Calculated properties

formula, system, theory, remark, result
amorphous phase of In-Ga-Zn-O with 1:1:4 cation stoichiometry, "O atom (bonded to 1 In, 1 Ga and 2 Zn; 2.88 Å from the defect) at an O vacancy holding two H (charge 0; as two H on metals; the missing O was bonded to 4 Zn; nearest metals Zn at 1.9 Å, Zn at 2.0 Å, Zn at 2.1 Å, Zn at 2.1 Å and Zn at 3.7 Å)", DFT (r2SCAN), such values missed their lab check; a learned potential made the glass; includes a lasting rearrangement of the glass, ¹⁷O C_Q -2.43 MHz; electric field gradient asymmetry parameter 0.16
the gas-phase ion-pair formation e⁻ + nPrNH2 → CH3CH2CH2NH⁺ (rearranged) + H⁻ + e⁻, parent molecule: propylamine, r²SCAN-D4//ωB97X-D3(BJ), not checked against measurements, thermodynamic threshold (T = 0 K) 8.62 eV
reaction CHClBrI(g) → CClBrI(g) + H(g), -, CCSD(T)//ωB97X-D3(BJ), not checked against measurements, bond dissociation energy D_0 3.93 eV
reaction InFI2(g) → InI2(g) + F(g), -, B2GP-PLYP-D3(BJ)//ωB97X-D3(BJ), not checked against measurements, bond dissociation energy D_0 4.36 eV
zinc-blende AlP, "substitutional Be impurity at the Al site, q = -1, defect density 1×10²⁰ cm⁻³, without phonon-carrier scattering", HSE06 (partly with r²SCAN force constants) + T-matrix and Boltzmann transport, the same calculation in r2SCAN missed its lab check on dopants that give free carriers; the defect's scattering is probably a little low, mean defect-induced phonon scattering rate at 1 THz 0.018 ns⁻¹; mean defect-induced phonon scattering rate at 1.5 THz 0.10 ns⁻¹; mean defect-induced phonon scattering rate at 2 THz 0.38 ns⁻¹; mean defect-induced phonon scattering rate at 3 THz 2.9 ns⁻¹; mean defect-induced phonon scattering rate at 4 THz 16 ns⁻¹; mean defect-induced phonon scattering rate at 6 THz 61 ns⁻¹
the aqueous cleavage of the Ga-O bond of Ga(OH)2(H2O)-OGa(OH)2(H2O) (a cluster model of Ga2O3) by H2O2 (keeping its O-O bond), "3 further explicit waters, etchant at 1 mol/L, a path on which the metal first binds the new group", ωB97M-V/C-PCM//B3LYP-D4, "this method missed its lab check; in ωB97M-V/SMD it lies below a neighboring minimum, so is no barrier from that side; includes the metal's uptake of water; the metal may hold too few waters; forms with a further bridge, which can be much lower, were left out", "relative Gibbs energy of TS1 (Ga-O formation, 25 °C, separated reactants taken as zero) 3.8 kJ mol⁻¹; ΔG(TS2, 2 H transfers) vs. separated reactants at 25 °C 14.0 kJ mol⁻¹"
Si(111)–SiO2 interface model 2, mean line of the regular Si atoms inside the Si in a stack, PBEsol on HSE06 geometries, one small model of the interface; the frozen core made Si's shifts 12% too large in test molecules, 1σ site-to-site variation in initial-state ΔBE(Si 2p) 0.06 eV
non-crystalline GeO2, "reaction Ge-O + H2O → Ge-OH + H-O of one molecule with one Ge-O bond, site selected as typical, Ge–O distance 1.75 Å, first shell of 4 O for the attacked Ge and 2 Ge for the leaving O, Ge–O–Ge = 132°", transition-state theory on r²SCAN+rVV10, not checked against measurements; a learned potential made the glass; other bonds change too; the attacked bond doesn't fully break; no tunnelling or back reaction, base-10 logarithm of the ZPE-inclusive rate prefactor in s⁻¹ at 900 °C 13.3